Computed values

HfZrCS in P3̄m1, neutral V_Hf, 32-atom cell, from the pure elements; MS-B86bl (remark: doubtful: it includes the strain energy of another functional's geometry); formation energy: 4.22 eV
CdCN₂ in R3̄m, Ge_C, 1 in 16; GGA-PBEsol; substitution energy: 2.91 eV
YNbN₂O in Pmc2₁, (010) face, 18.5 Å film; MACE-MPA-0 (machine-learned potential); surface energy: 0.95 J/m²
Cs₃RbAu₄O₄ in Imm2; GGA-PBEsol; electron effective mass: 0.30 electron masses
Co2PtSi2 in P4/mbm, (100) surface, 13.2 Å film; r²SCAN (remark: doubtful: a missing or small moment may come from starting with too little spin, or none); surface energy: 2.11 J/m²
Mg3RhCu2 in P4/mmm, (110) surface, 11.1 Å film; r²SCAN; mean distance to the nearest neighbour: 2.644 Å; distance between the film's outermost nuclei: 9.055 Å; shortest distance between two atoms: 2.584 Å
Mg₅Rh₆Bi in Cmmm, (010) face, 19.8 Å film; GGA-PBEsol; surface energy: 1.81 J/m²
Ta₄AlGe in I422, neutral V_Ta, 24-atom cell; vdW-DF2; density of states within about 0.4 eV of the Fermi level: 0.593 states/eV per atom
Mg2CdZnSe4 in I-42m, S substituting for Se, 1 in 16; DD-r²SCANH; theoretical widest gap near the Fermi level: 3.350 eV; theoretical gap between filled and empty levels: 3.350 eV
MgAl2O4 in Cmcm, Bi substituting for Mg, 1 in 10; LDA (remark: doubtful: it includes the strain energy of another functional's geometry); substitution energy: 9.52 eV
TiCr2AlC2 in P63/mmc; r²SCAN; density of states within about 0.4 eV of the Fermi level: 0.473 states/eV per atom; spin polarisation near the Fermi level: 38.53 %; largest spin moment on one atom: 1.805 μB
V3Rh2Pt in P4/mmm; HSE06; density of states within about 0.2 eV of the Fermi level: 0.725 states/eV per atom
A15 Ti₃Pd, vanadium atom occupying a titanium lattice site, 1 in 24; BEEF-vdW (remark: doubtful: it includes the strain energy of another functional's geometry); substitution energy: 0.21 eV
Nb2AlC MAX phase in P63/mmc, Y substituting for Nb, 1 in 16; HSE12s; density of states within about 0.4 eV of the Fermi level: 0.293 states/eV per atom
Ag₄Al₃ in R3m, (112̄0) face, 7.3 Å film; r²SCAN+D3(BJ); work function: 4.28 eV
Sr₅Ga₅Bi in P6̄m2, neutral V_Sr (14-fold site), 33-atom cell, from the pure elements; SG4 (remark: doubtful: it includes the strain energy of another functional's geometry); formation energy: 0.90 eV
MgB2S4 in I4/m, (101) surface, 12.3 Å film; GGA-PBEsol; electron affinity: 3.82 eV
Sc₂GeS in R3̄m, (101̄0) face, 6.4 Å film; HISS+SOC; work function: 3.80 eV
CdSiAsP in I2₁2₁2₁; HSE06; theoretical widest gap near the Fermi level: 1.871 eV; theoretical gap between filled and empty levels: 1.871 eV
La3Pd in Cmcm, neutral La interstitial, 24-atom cell, Pd-rich; r²SCAN+SOC; formation energy: 1.95 eV
Sr2Pd2In3 in C2/m; rMS-RPBEl (remark: doubtful: it includes the strain energy of another functional's geometry); formation energy: -0.61 eV per atom
Ti₃AgS₆ in R3̄, (112̄0) face, 5.8 Å film; r²SCAN; mean distance to the nearest neighbour: 2.344 Å; distance between the film's outermost nuclei: 5.553 Å; shortest distance between two atoms: 2.284 Å
Zr4S5SeTe2 in Pm, sheet, 1 layer; mBEEF; electron affinity: 5.22 eV
NiAu in P4/nmm, (110) face, 8.0 Å film; MACE-MPA-0 (machine-learned potential); surface energy: 1.31 J/m²